Calculated properties

With r²SCAN+rVV10, we obtain for rhombohedral ordered GeTe0.5Se0.5 (R3m) an average Ge vibrational frequency ωav of 128 cm-1, an average Te vibrational frequency ωav of 106 cm-1 and an average Se vibrational frequency ωav of 114 cm-1. Calculations on hexagonal Ca10F2O24P3V3 (P-6) with DFT (r2SCAN) yield an average energy of the polar longitudinal-optic modes of 55 meV. Calculations on triclinic Mg3O24P6V4 (P-1) with r²SCAN+U and HSE06 yield an ωLO,max of 1267 cm-1. With r²SCAN+rVV10, we obtain for triclinic CrO6Pd2 (P-1) an enthalpy of formation of -0.96 eV/atom.